Computed values

Ti2GaN (P63/mmc), (10-10) surface
functional: GGA-PBEsol
work function φ: 3.93 eV

cubic KBi₂(331) surface (Fd-3m)
functional: r²SCAN
work function φ: 3.09 eV